Calculated properties

## GeIn [Fd-3m]
PBEsol+SOC results
electronic DOS in a window of about ±0.2 eV centered on the Fermi energy: 0.533 states/eV per atom

## Mo₂TaTi [Cmmm], constrained to the TaWMo₂ lattice
optB88-vdW results
electronic DOS in a window of about ±0.2 eV centered on the Fermi energy: 1.136 states/eV per atom
Fermi velocity averaged over the Fermi surface: 4.056 10⁵ m/s

## Al₄As₃InN₂ [I-4m2]
LAK results
electronic DOS in a window of about ±0.2 eV centered on the Fermi energy: 0.081 states/eV per atom

## Hf₃InTi₂ [Cmmm], pressure: 1.5 GPa
r2SCAN+D3(BJ) results
electronic DOS in a window of about ±0.2 eV centered on the Fermi energy: 1.102 states/eV per atom